First-principles data

Calculations on Cs2Ba3Sr3 in R3m with PBE+D4 (remark: doubtful: it includes the strain energy of another functional's geometry) yield a formation energy from the elements of 0.17 eV per atom.
Calculations on Fe4Mn in No. 69 with PBEsol yield a formation energy from the elements of 0.03 eV per atom.
Calculations on Pb3Hf2O7 in No. 139 with WC (remark: doubtful: it includes the strain energy of another functional's geometry) yield a formation energy from the elements of -2.30 eV per atom.
With MACE-MPA-0 (machine-learned potential), we obtain for RuNiGe2 in No. 4 a formation energy from the elements of -0.27 eV per atom.